First-principles data

| compound | space group | system | functional | remark | result | expt. |
|---|---|---|---|---|---|---|
| MgGeN2 | P3m1 | -0.5% biaxial strain in the (0001) plane | DFT (PBEsol) | - | lattice constant a 3.193 angstrom; cell length c 5.382 angstrom; theoretical density 4.366 g/cm^3; mean nearest-neighbour distance 1.871 angstrom; d_max from N to its first coordination shell 2.147 angstrom; strain perpendicular to the (0001) plane 0.240 % | unstrained MgGeN2 (Pna21): density 4.41 g/cm³ (X-ray density, X-ray powder diffraction) |
| ordered In0.5Ga0.5P0.5As0.5 | R3m, rhombohedral | -0.5% biaxial strain in the (0001) plane | DFT (PBE) | - | lowest zone-center optical phonon frequency (negative if imaginary) 55.87 cm-1 | - |
| ordered Mg0.375Zn0.625Te | Pm, monoclinic | - | r2SCAN meta-GGA | - | directionally averaged hole effective mass (harmonic mean) 0.314 m_e; energy measured from that of the Pmm2 ordering with an unlike-pair fraction of 54% -2.892 meV atom⁻¹ | - |
| Sn2Au | Fm-3m, cubic | on the lattice of IrSn2 | PBEsol+SOC | - | mean density of states in a window of roughly ±0.2 eV centred on EF 0.495 states/eV per atom | - |
| Ni3LiNa2O6 | P-1, triclinic | -4.5% biaxial strain in the (010) plane, other dimensions held | RPBE | - | mean density of states in a window of roughly ±0.4 eV centred on EF 0.313 states/eV per atom; spin polarisation near the Fermi level 87.05 %; largest single-site spin moment (m_max) 0.762 Bohr magnetons | - |
| ordered In0.5Al0.5N | P3m1, trigonal | - | DFT (PBE) | without LO-TO splitting | highest-frequency Γ mode without LO–TO splitting 740 cm-1 | - |
| Cd2OFCl | Cmme, orthorhombic | - | DFT (PBEsol) | doubtful: it includes the strain energy of another functional's geometry | ΔHf -1.31 eV/atom | - |
| Ba3SnO4 | - | sheet, +2% uniaxial strain along a shortest lattice vector, other dimensions held | LAK | doubtful | ionization potential 3.72 eV | - |